O-deficient site (V_O) with added N close to the a-Al$_{2}$O$_{3}$/a-InGaZn$_{4}$O$_{7}$ interface, d$_{int}$ = 5.2 Å (in a-Al$_{2}$O$_{3}$, from interface #1) by HISS (remark: one site in one model; shallow levels aren't counted) => energetically favored charge state with the Fermi level at the top of the valence band of amorphous InGaZn$_{4}$O$_{7}$ 1 e, stable charge state at the CBM of amorphous InGaZn$_{4}$O$_{7}$ -1 e
an O vacancy with added 2 H near the interface of amorphous HfO2 on amorphous InGaZn4O7, 0.9 Å into the amorphous InGaZn4O7 from interface 2 by HSE06 hybrid DFT (remark: one site in one model; shallow levels aren't counted; the passivant doesn't stay bonded at the defect; a nearby site is lower; a lower state of another sort isn't counted; includes a wider rearrangement of the stack) => energetically favored charge state with the Fermi level at the top of the valence band of amorphous InGaZn$_{4}$O$_{7}$ 4 e, stable charge state at the CBM of amorphous InGaZn$_{4}$O$_{7}$ 2 e